First-principles data

NbIBr3 (space group P-1)
functional: r2SCAN meta-GGA
formation energy: -0.93 eV/atom

monoclinic Li2ZrO3
functional: r2SCAN+D4
formation energy: -3.00 eV/atom
measured: formation enthalpy = -1760.2 kJ/mol (298.15 K)

SrLaMnWO6 (space group I-4)
functional: r2SCAN+U
formation energy: -2.84 eV/atom

LaMn2F7 (space group I4/mmm)
functional: r2SCAN meta-GGA
formation energy: -3.46 eV/atom

Sr2PtH6 (space group Cmce)
functional: DFT (PBEsol)
formation energy: -0.64 eV/atom

NiRuSb6 (space group C2/m)
functional: r2SCAN meta-GGA
formation energy: -0.21 eV/atom

KIr2As2 (space group I4/mmm)
functional: r2SCAN+rVV10
formation energy: -0.51 eV/atom

CrTiO3 (space group R3c)
functional: r2SCAN meta-GGA
formation energy: -2.78 eV/atom

FrTlY2Te4 (space group P2/m)
functional: r2SCAN+rVV10
formation energy: -1.39 eV/atom

Sc2SnF8 (space group Immm)
functional: r2SCAN+rVV10
formation energy: -3.77 eV/atom

Li3Lu4Pt4Si4 (space group P-43m)
functional: r2SCAN meta-GGA
formation energy: -0.93 eV/atom

Os2BeB2 (space group Immm)
functional: r2SCAN meta-GGA
formation energy: -0.05 eV/atom

Li3ZnInSi2 (space group P6_3mc)
functional: r2SCAN+rVV10
formation energy: -0.22 eV/atom

ordered Hf0.25Ti0.75Ni (space group Pm)
functional: r2SCAN meta-GGA
formation energy: -0.41 eV/atom

BaNdMo2O6 (space group P4/mmm)
functional: DFT (PBE)
formation energy: -2.33 eV/atom

ThOsI (space group P4/nmm)
functional: r2SCAN+rVV10
formation energy: -0.56 eV/atom